Simulation summary

We ran LDA on the (11-20) surface plane of KClF2 [R-3m] (10.8-Å-thick slab) and found that its ionisation energy is 6.4 eV. When the (11-20) surface of Cs4HgP2 [R-3m] (15.3 Å film) is calculated with r²SCAN, the ionisation energy is 2.3 eV. When a sheet of Po3Bi2 [R-3m] (1 layer) is calculated with r²SCAN+D3(BJ), the ionisation energy is 5.1 eV. We ran HISS on the (001) surface plane of MgV4S8 (magnesium vanadium sulfide) [F-43m] (9.7-Å-thick slab) (remark: doubtful: the cells may be in different spin or electronic states, so their differences needn't come from the stated change) and found that its ionisation energy is 7.0 eV. When the (11-20) surface plane of SrGaSiH [P3m1] (4.2-Å-thick slab) is calculated with HSE12, the ionisation energy is 4.1 eV. When the (010) surface of AgAlS2 [Pna21] (7.9 Å film) is calculated with HISS, the ionisation energy is 7.2 eV. We ran vdW-DF3-opt2 on a sheet of ZrS2 and found that its ionisation energy is 6.6 eV. We ran rSCAN on the (101) surface of Ga2Te5 [I4/m] (5.1 Å film) and found that its ionisation energy is 5.5 eV. We ran optPBE-vdW on the (010) surface plane of Ga2SSe2 [Cm] (5.6-Å-thick slab) and found that its ionisation energy is 6.0 eV. We ran BEEF-vdW on the (100) surface plane of FrCdP (francium cadmium phosphide) [P4/nmm] (9.0-Å-thick slab) and found that its ionisation energy is 3.2 eV. When the (010) surface plane of CsLiPbSe2 (cesium lithium lead selenide) [C2/m] (9.0-Å-thick slab) is calculated with HSE06, the ionisation energy is 4.0 eV. We ran GGA-PBEsol on the (001) surface plane of LuAgTe2 (lutetium silver telluride) [P-421m] (9.2-Å-thick slab) and found that its ionisation energy is 5.4 eV.